Calculations on the (100) face of InZnZr2 (I4/mmm, no. 139) (4.3 Å film) with DFT (LDA) (remark: doubtful: it includes the strain energy of another functional's geometry) yield a surface energy γ of 1.7 J/m².
Calculations on the (010) face of Al6Co5Ru (Cmmm, no. 65) (12.1 Å film) with DFT-r2SCAN yield a surface energy γ of 2.6 J/m².
With PBEsol+D3, we obtain for the (11-20) face of Al2In3PSb4 (R3m, no. 160) (4.4 Å film) (remark: doubtful: it includes the strain energy of another functional's geometry) a surface energy γ of 0.6 J/m².
Calculations on the (110) face of HfO4W (I41md, no. 109) (9.6 Å film) with MS-PBEl (remark: doubtful: it includes the strain energy of another functional's geometry) yield a surface energy γ of 1.1 J/m².
With BEEF-vdW, we obtain for the (110) face of PdRhTi4 (P4/mmm, no. 123) (8.6 Å film) (remark: doubtful: it includes the strain energy of another functional's geometry) a surface energy γ of 2.1 J/m².
Calculations on the (100) face of NNiSiY (P4/nmm, no. 129) (3.6 Å film) with DFT-HSE06 (remark: doubtful: it includes the strain energy of another functional's geometry) yield a surface energy γ of 1.6 J/m².
Calculations on the (11-20) face of Co3RhRu2 (P3m1, no. 156) (5.2 Å film) with DFT-r2SCAN (remark: doubtful) yield a surface energy γ of 2.7 J/m².
With DFT-PBEsol, we obtain for the (010) face of PtTa (Cmcm, no. 63) (10.4 Å film) a surface energy γ of 2.4 J/m².
Calculations on the (101) face of Al3Cu2Rh (P4/mmm, no. 123) (11.4 Å film) with r2SCAN+SOC (remark: doubtful: it includes the strain energy of another functional's geometry) yield a surface energy γ of 1.7 J/m².
With PET-OMat-S (machine-learned potential), we obtain for the (100) face of Ga2IrRuSr (I-4m2, no. 119) (12.7 Å film) a surface energy γ of 1.3 J/m².
Calculations on the (100) surface of Ti2TaNi2Al5 (P4/mbm) (17.2 Å film) with HSE12s (remark: doubtful: it includes the strain energy of another functional's geometry) yield a surface energy γ of 1.6 J/m².
With DFT-r2SCAN, we obtain for the (110) face of Hf2InMo (P4/mmm, no. 123) (9.7 Å film) a surface energy γ of 2.0 J/m².
Calculations on the (001) face of Ba2Li3N4Nb (C2/c, no. 15) (9.6 Å film) with optB88-vdW (remark: doubtful: it includes the strain energy of another functional's geometry) yield a surface energy γ of 1.1 J/m².
Calculations on the (010) surface of Co3NiCu3 (Imm2) (7.0 Å film) with DFT-PBEsol yield a surface energy γ of 2.4 J/m².
With vdW-DF-cx, we obtain for the (100) surface of Rb2MgCl2Br2 (I4/mmm) (10.0 Å film) (remark: doubtful: it includes the strain energy of another functional's geometry) a surface energy γ of 0.4 J/m².
With DFT-PBEsol, we obtain for the (001) face of AlGe2V8 (C2/m, no. 12) (5.6 Å film) a surface energy γ of 2.7 J/m².
Calculations on the (100) surface of RbHS (Cmcm) (7.3 Å film) with DFT-PBEsol yield a surface energy γ of 0.2 J/m².
Calculations on the (11-20) face of BaCaLi2P2 (P-3m1, no. 164) (6.6 Å film) with SCAN+rVV10 (remark: doubtful: it includes the strain energy of another functional's geometry) yield a surface energy γ of 0.9 J/m².
With vdW-DF-C09, we obtain for the (010) face of MoTa2W4 (Cm, no. 8) (11.2 Å film) (remark: doubtful: it includes the strain energy of another functional's geometry) a surface energy γ of 3.7 J/m².
With DFT-PBEsol, we obtain for the (110) face of Mo3V5 (P4/mmm, no. 123) (4.3 Å film) a surface energy γ of 2.9 J/m².
With DFT-HSE06, we obtain for the (001) face of AuFe2Pd6 (Fmmm, no. 69) (11.7 Å film) (remark: doubtful: it includes the strain energy of another functional's geometry) a surface energy γ of 1.6 J/m².
With PET-OMat-S (machine-learned potential), we obtain for the (001) face of Cr2N5Ti3 (Immm, no. 71) (14.6 Å film) a surface energy γ of 2.3 J/m².
With vdW-DF-C09, we obtain for the (11-20) surface of TiCuAl (P-6m2) (10.5 Å film) (remark: doubtful: it includes the strain energy of another functional's geometry) a surface energy γ of 2.3 J/m².
With PET-OMAD-S (machine-learned potential), we obtain for the (10-10) face of Mg2RhSi (P63/mmc, no. 194) (10.8 Å film) a surface energy γ of 1.7 J/m².
Calculations on the (110) face of Co4Ga5Mn (P4/mmm, no. 123) (7.9 Å film) with MACE-MPA-0 (machine-learned potential) yield a surface energy γ of 1.4 J/m².
With DFT-HSE06, we obtain for the (10-11) face of hexagonal gadolinium oxysulfide (P-3m1, no. 164) (11.8 Å film) (remark: doubtful: it includes the strain energy of another functional's geometry) a surface energy γ of 1.7 J/m².
Calculations on the (010) surface of Pb3ZnSTe3 (Amm2) (11.8 Å film) with DFT-HSE06 yield a surface energy γ of 0.2 J/m².
With HSE12s, we obtain for the (100) face of ordered MgSe0.8Te0.2 (I-4m2, no. 119) (6.4 Å film) (remark: doubtful: it includes the strain energy of another functional's geometry) a surface energy γ of 0.5 J/m².
With DFT (LDA), we obtain for the (10-11) face of Ge6MgNi6 (P6/mmm, no. 191) (3.8 Å film) (remark: doubtful: it includes the strain energy of another functional's geometry) a surface energy γ of 1.4 J/m².
Calculations on the (11-20) face of chromium gallium carbide (Cr2GaC) (R-3m, no. 166) (8.5 Å film) with WC (remark: doubtful: it includes the strain energy of another functional's geometry) yield a surface energy γ of 2.5 J/m².
With DFT-PBEsol, we obtain for the (100) face of Ir8V (I4/mmm, no. 139) (8.1 Å film) a surface energy γ of 3.4 J/m².
Calculations on the (100) face of CsHO (Pnma, no. 62) (4.4 Å film) with DFT (LDA) (remark: doubtful: it includes the strain energy of another functional's geometry) yield a surface energy γ of 0.2 J/m².